[r²SCAN+rVV10] bare W(110), isopropoxodimethylaluminium adsorbed on a full inhibitor layer of butanethiol (bound by BuSH → C4H9* + S* + ½ H2; 2.7 per nm²), 1.48 nm² cell: shortest distance from the molecule's Al to an inhibitor's S = 2.63 Å, height of the precursor's Al above the undisturbed layer's top heavy atom = -0.1 Å, net Bader charge of the adsorbed molecule = -0.02 e